Calculated properties

Calculations on LiBi2NbO6 (R3) (R3 order with 40% unlike pairs) with DFT (r2SCAN) (remark: doubtful: a label or description may not fit the structure that was computed) yield an optical absorption threshold at 10 per micron of 3.191 eV, a R(589 nm) of 19.36 %, a n(589 nm) of 2.571, an imaginary refractive index (589 nm) of 0.000, a n(193 nm) of 2.138 and an imaginary refractive index (193 nm) of 1.616. With hybrid DFT (HSE06), we obtain for TiPt<sub>2</sub>Al<sub>5</sub> (I4/mmm) (-1.2% uniaxial strain along [100]) a volume of 15 Å³ per atom.